First-principles data

Formula	Space group	Case	Theory	Remark	Result
first transition state of Al-Sb bond breaking in the aqueous etching of AlSb by H₃PO₄ (modeled with the AlCl₂(H₂O)-SbH₂ cluster)	-	3 further explicit waters, etchant at 1 mol/L, a path on which the metal first binds the new group; at this point: Al-O forms and H transfer	ωB97M-V/SMD//B3LYP-D4	-	Al-Sb WBO (bond to leaving group) 0.87; partial charge on the central Al from IAO population analysis 0.91 e; IAO-derived partial atomic charge on the Sb being displaced -0.05 e; Wiberg bond index (WBI) for the incipient Al–O bond 0.23
a-In–Ga–Zn–O with cation ratio In:Ga:Zn = 2:1:2	-	Zn atom (bonded to 4 O; 2.74 Å from the defect) at interstitial H (charge -1; as H on metal; nearest metals In at 1.8 Å, In at 2.0 Å, Zn at 2.4 Å, Zn at 2.7 Å and In at 3.2 Å)	r²SCAN	such values missed their lab check; a learned potential made the glass; usually not the lowest form at this charge	⁶⁷Zn quadrupole coupling constant (C_Q) -21.9 MHz; EFG asymmetry parameter η 0.74
a-SiO₂ with a low mass density	-	reaction Si-O + NH3 → Si-NH2 + H-O of one molecule with one Si-O bond, at one 1.63 Å bond picked for a low transition state and for a low product, with the attacked Si bonded to 4 O, and the leaving O to 2 Si at an angle of 160° to the bond, at the transition state	r2SCAN+rVV10	the glass is a bond-switching model	attacked-Si Bader charge 3.22 e; Bader charge of the leaving oxygen -1.54 e; Bader charge q of the N from the incoming molecule -1.53 e; Bader charge of the transferred hydrogen 0.56 e
Br at the Σ5 (210)[001] symmetric tilt grain boundary in bcc Mo	-	one solute atom per 0.89 nm²	r²SCAN	only its sign was checked against measurements	change in Griffith work of interfacial separation per solute atom (Rice-Wang, negative if embrittling), solute at the energetically preferred site on either fracture surface -4.78 eV; segregation-induced change in ideal work of fracture per unit area, solute at its most stable site on either fracture surface -0.86 J m⁻²
clean AlAs(001) c(4×4)β	-	reaction SiH4(g) → SiH3* + H* (dissociative adsorption) at the two atoms of one dimer (bare As and bare As), centre dimer within its dimer block, A = 1.28 nm²	HSE06-D3(BJ)//r2SCAN+rVV10	its k-points omit Γ, so the gap may be too wide; other bonds change too	calculated E_gap (thin slab, incl. surface states, products adsorbed) 1.29 eV
monoclinic hafnium(IV) oxide	P2₁/c, monoclinic	defect pair of substitutional Nb on the Hf site and substitutional Zr on the Hf site (Nb_{Hf}–Zr_{Hf}), charge 0, spin 1/2, about C1 symmetry, nucleus: Zr with 7 O at 2.04 to 2.27 Å, part of the defect, 3.92 Å from the atom with the most spin	r2SCAN on HSE06 geometries	-	Voronoi atomic spin population ρ 0.016 electrons
antipolar orthorhombic (Pbca) HfO₂ co-doped with 12.5 cat.% Sc and 6.25 cat.% W	-	zero stress, one Hf₂₆Sc₄W₂O₆₄ special quasirandom structure (SQS)	GGA-PBEsol	not checked against measurements	smallest pseudocubic lattice constant 4.977 Å; pseudocubic lattice parameter b_pc, with a_pc ≤ b_pc ≤ c_pc 5.035 Å; longest pseudocubic lattice constant 5.203 Å
OH⁻-induced splitting of the Si–N bond of the water-solvated silicon nitride cluster Si(OH)₃-NHSiH₃	-	A-type (associative) path, +1 explicit H2O, 1 M etchant	PBE0-D3(BJ)/SMD//B3LYP-D4	this method missed its lab check; in ωB97M-V/SMD it lies below a neighboring minimum, so is no barrier from that side; with so few waters the separated reactants lie too high, so the etchant seems too reactive	ΔG‡ for Si-N cleavage with H transfer via TS3 measured from the separated reactants at 25 °C 18.4 kJ mol⁻¹
first saddle point for oxidation of the Si-Ge bond of SiH₂(GeH₃)-GeH₃, a cluster model of SiGe, by the HO₂⁻ anion in water	-	6 further explicit waters, etchant at 1 mol/L, multistep oxidation; at this point: Si-O forms	ωB97M-V/SMD//B3LYP-D4	-	Si-Ge WBO (bond to leaving group) 0.99; partial charge on the central Si from IAO population analysis 0.35 e; IAO-derived partial atomic charge on the Ge being displaced 0.22 e; Wiberg bond index (WBI) for the incipient Si–O bond 0.14
hydroxylated α-Al2O3(0001), with 15.3 bridging OH per nm², then modified (added HF: 0.7 per nm²)	-	recoil ejection of F from the surface, fluorine at a depth of 3.22 Å from the slab's highest atom, attached through 2 F–Al bonds, recoiling perpendicularly outward, 0 K, 1.37 nm² cell	PBEsol on r2SCAN geometries	not checked against measurements	frozen-geometry removal energy E_rem of neutral F 7.84 eV
SiO2 on Si(001)	-	O atom (bonded to 2 Si at 1.59 to 1.65 Å with an angle of 168°; 3.1 Å from the defect's centre; 1.0 Å into the Si from the interface) at a Si dangling bond (backed by three Si, a model of the Pb1 centre) with added O (charge +1; 0.8 Å into the Si from the interface) in a stack	PBEsol ΔSCF on HSE06 geometries	atoms' shifts narrowly missed their lab check; one small model of the interface; the defect has rebonded away from its first site; a final state kept from drawing electrons into an empty level; includes this model's interface dipole	E_B − ⟨E_B⟩ for O 1s (average taken inside the amorphous SiO₂ without the defect) -0.90 eV; ΔE_init(O 1s) relative to the mean binding energy inside defect-free a-SiO₂ 0.50 eV; O 1s CLS, screening part (ref. mean line inside defect-free a-SiO₂) -1.40 eV
OH⁻-induced splitting of SiF₃-OSi(OH)₃ (SiO₂ model cluster) at its Si–O bond under aqueous conditions	-	plus 6 explicit H2O, etchant conc. 1 M, proceeding associatively	ωB97M-V/SMD//B3LYP-D4	this method missed its lab check	effective activation Gibbs energy at 25 °C (maximum rise above the lowest preceding minimum, reactants included) 57.0 kJ mol⁻¹; log10 of the Eyring rate constant per bond (s⁻¹) at 25 °C and 1 M etchant 2.8
amorphous In-Ga mixed oxide with a molar In-to-Ga ratio of 1:2	-	O atom (bonded to 1 In and 2 Ga; 2.66 Å from the defect) at an O vacancy holding two H (charge 0; as two H on metals; the missing O was bonded to 2 In and 1 Ga; nearest metals Ga at 1.9 Å, Ga at 2.7 Å, In at 2.9 Å, Ga at 3.2 Å and In at 3.3 Å)	HSE06 on r2SCAN geometries	such values missed their lab check; a learned potential made the glass	NQCC C_Q for ¹⁷O 5.44 MHz
gas-phase CpH elimination InCp + HI → InI + HCp	-	-	transition-state theory with Eckart tunneling on r2SCAN-D4//ωB97X-D3(BJ)	the same calculation in ωB97M-V missed its lab check on rates	log10(k_∞/cm³ molecule⁻¹ s⁻¹) at 100 °C -15.4; log10(k_∞/cm³ molecule⁻¹ s⁻¹) at 200 °C -14.9; log10(k_∞/cm³ molecule⁻¹ s⁻¹) at 300 °C -14.5; log10(k_∞/cm³ molecule⁻¹ s⁻¹) at 400 °C -14.2
ordered In₀.₂₅Al₀.₇₅As	P4̄3m, cubic	substitutional Pd on the In site (Pd_{In}), atomically ordered alloy	HSE06	-	zero-phonon line energy E_ZPL for capture of an electron by the defect with charge 0 1.31 eV; Franck–Condon shift for electron capture at charge 0 0.18 eV; average phonon energy ⟨ħω⟩ for electron trapping at a defect of charge 0 28 meV; lower limit on the Huang–Rhys factor for electron capture by a center of charge 0 6.3; classical CC-diagram barrier to nonradiative electron trapping by a defect of charge 0 1.80 eV; PL band maximum ħω_max for radiative capture of a CBM electron in charge state 0 1.13 eV
perovskite CaTiO3 with 4 Na for Ca and 4 Ta for Ti in 8 formula units	-	one quasi-random cell, stress-free, space group P1, pseudocubic axes a ≤ b ≤ c	GGA-PBEsol	not checked against measurements; the perovskite cell's tilts and polarity may come from its cation order; the cell is polar, so this may be a frozen ferroelectric's response; includes local shifts around the defects	ionic polarization P_ion (nominal charges) 9.2 μC/cm²